First-principles data

β-silicon carbide, Al at the Si position complexed with B at the Si position, 3C polytype, charge -1, spin 1/2, about Cs symmetry, nucleus: C with 1 B at 1.69 Å, 2 Si at 1.89 Å and 1 Al at 2.12 Å, with the most spin by PBEsol on HSE06 geometries => ¹³C Fermi contact term a 23.6 MHz, dipolar ¹³C hyperfine coupling constant T (A∥ = a_iso + 2T) 27.0 MHz, net unpaired spin inside the atomic Voronoi polyhedron 0.284 electrons
C (Fd-3m), Mn on C's site, charge 0, spin 1/2, about D2d symmetry, nucleus: C with 4 C at 1.54 to 1.55 Å, 2.96 Å from the atom with the most spin, mean of 4 alike by DD-PBE0 on HSE06 geometries => ¹³C Fermi contact term a -0.87 MHz, dipolar ¹³C hyperfine coupling constant T (A∥ = a_iso + 2T) 0.88 MHz, net unpaired spin inside the atomic Voronoi polyhedron -0.001 electrons